We ran DFT (PBEsol) on Ba2Ca2SiGeSe8 (Pm) (on the lattice of Ba2Ca2SiGeS8) and found that its lowest Γ-point phonon frequency excluding acoustic modes (imaginary reported as negative) is -45.07 cm^-1.
When Ni3Al (No. 225) is calculated with optPBE-vdW, the lowest Γ-point phonon frequency excluding acoustic modes (imaginary reported as negative) is 175.8 cm^-1.